DFT results

We ran PBE on TaNbCTe in No. 44 and found that its elastic Debye temperature is 381.1 K.
When the (111) surface of Al in No. 225 (9.2 Å thick film) is calculated with rSCAN, the surface energy is 0.9 J/m². Experimentally, Al (Fm-3m) has a mean surface energy of 1.1 J/m² (300 K, approximate).
We ran PBEsol+D3(BJ) on a 2D form of ordered HfS1.5Se0.5 in No. 8 (2-layer stack) and found that its electron affinity is 5.3 eV.
We ran PBE on MnFe3 in P-6m2 and found that its density of states within about 0.4 eV of the Fermi level is 1.291 states/eV per atom.
When a Nb dopant on a Hf site (6-fold site) in Hf2Zr2N3 in No. 160 (1 out of 8) is calculated with r²SCAN, the density of states within about 0.4 eV of the Fermi level is 0.442 states/eV per atom.
When a film with its surfaces parallel to the (0001) planes of SiO2 (roughly 7 angstroms thick) is calculated with rSCAN, the ionization energy is 8.9 eV.
We ran CHGNet 0.3.0 (machine-learned potential) on WO3 in No. 129 and found that its shear modulus (Hill average) is 80.27 GPa, its Young's modulus (Hill average) is 207.1 GPa, its elastic constant C11 is 297.0 GPa, its elastic constant C12 is 196.8 GPa, its elastic constant C13 is 79.34 GPa and its elastic constant C33 is 228.2 GPa.
When the (11-20) surface of Ge2SiC in No. 156 (5.4 Å thick film) is calculated with PBE, the work function is 5.0 eV.